DFT results

We ran PBEsol on NaOSY [Pmm2] and found that its electron effective mass m* is 0.44 m_e. In experiments on CdGeP2 (I-42d), the band gap is 1.8 eV (chalcopyrite, 298 K). When CdGeP2 chalcopyrite is calculated with HSE06@PBE, the theoretical energy gap is 1.32 eV. We ran rev-vdW-DF2 on CdSnS2 (cadmium tin sulfide) [P4mm] (at 2 GPa) and found that its average Fermi velocity is 4.110 10⁵ m/s. When W2Mo2S3Se5 [P3m1] (-0.8% biaxial strain in the (0001) plane) is calculated with PET-OMAD-S+D3(BJ) (machine-learned potential), the elastic strain energy is 1.954 meV atom⁻¹ and the mean in-plane stress σ∥ (positive = tensile) is -2.224 GPa. We ran LAK on a sheet of MoS3 (molybdenum sulfide) and found that its theoretical energy gap is 1.42 eV. When unstrained O2Zr (tetragonal, P42/nmc) is measured, the band gap is 5.8 eV. We ran PBE on tetragonal O2Zr (-2% uniaxial strain along [110]) and found that its theoretical energy gap is 4.05 eV. We ran REBO (force field) on a sheet of MoS2 (molybdenum sulfide) (+0.75% uniaxial strain along a shortest lattice vector) and found that its elastic strain energy is 0.711 meV atom⁻¹ and its uniaxial stress (tension positive) is 1.046 N/m. When LiYAuP2 (lithium yttrium gold phosphide) [Pmmm] is calculated with PBEsol, the ΔHf is -0.81 eV atom⁻¹. We ran PBE+D3(BJ) on ordered Hf0.5Zr0.5Se2 [P-3m1] (+1% biaxial strain in the (0001) plane) and found that its lowest optical phonon frequency at Γ (imaginary shown as negative) is 26.15 cm⁻¹. We ran PBE on O6Si2Sn [C222] and found that its volume per atom is 16.4 Å3/atom. We ran PBE on CHfNZr [P4/mmm] (at 3 GPa) (remark: without LO-TO splitting) and found that its highest-frequency Γ mode without LO–TO splitting is 548 cm⁻¹. When GeHf2O8Zr [Cm] (on the lattice of Hf2TiGeO8) is calculated with LDA (remark: doubtful), the hole eff. mass (directional harmonic avg.) is 4.422 m_e.